GGA-PBEsol predicts that the (11-20) surface of Ag3Al (P-6m2) (4.3 Å film) has a surface formation energy of 1.27 J/m^2.

MACE-MPA-0 (machine-learned potential) gives the tetragonal TiW2Mn (1 0 0) surface (P4/nmm, tetragonal) (4.3 Å slab) a surface formation energy of 2.47 J/m^2.

HSE predicts that the (101) surface of SrMg4 (I4/m) (12.8 Å film) (remark: doubtful: it includes the strain energy of another functional's geometry) has a surface formation energy of 0.75 J/m^2.

GGA-PBEsol predicts that the rhombohedral Ir3Co4 (11-20) surface (R-3m, rhombohedral) (3.9 Å slab) has a surface formation energy of 2.98 J/m^2.

BLYP predicts that the tetragonal Sc3Pd2 (1 0 0) surface (P4/mbm, tetragonal) (7.3 Å slab) (remark: doubtful: it includes the strain energy of another functional's geometry) has a surface formation energy of 1.26 J/m^2.

HSE predicts that the α-V2O5 (1 0 0) surface (Pmmn, orthorhombic) (7.1 Å slab) has a surface formation energy of 0.40 J/m^2.

HSE gives the (110) surface of BaCaZn (P4/nmm) (8.1 Å film) (remark: doubtful: it includes the strain energy of another functional's geometry) a surface formation energy of 0.42 J/m^2.

HSE predicts that the orthorhombic ordered Sn0.5Ge0.25Si0.25O2 (0 1 0) surface (Imm2, orthorhombic) (9.7 Å slab) has a surface formation energy of 1.01 J/m^2.